{"compound": "triclinic Sr16Mn8O29", "space_group": "P1, No. 1", "method": "r2SCAN+U", "nearest-neighbour Mn–O distance [Å]": 1.85, "nearest-neighbour Sr–O distance [Å]": 2.43}
{"compound": "BiSiSe3", "space_group": "R-3", "method": "r2SCAN+rVV10", "modulus of rigidity (G) [GPa]": 14.5, "Young modulus [GPa]": 37.1, "Poisson ratio": 0.28, "density [g/cm³]": 5.75, "bulk modulus [GPa]": 23.1, "universal anisotropy index (5G_V/GR + KV/KR − 6)": 2.7}
{"compound": "orthorhombic CaAuScTe3", "space_group": "Cmcm, No. 63", "method": "r2SCAN+rVV10", "energy offset between the first and second valence bands [eV]": 0.01}
{"compound": "rhombohedral BaMgPtAg", "space_group": "R3m, No. 160", "method": "r2SCAN meta-GGA", "average QTAIM atomic volume of Ba [Å³]": 29.5, "average QTAIM atomic volume of Mg [Å³]": 8.2, "average QTAIM atomic volume of Pt [Å³]": 36.9, "average QTAIM atomic volume of Ag [Å³]": 30.2}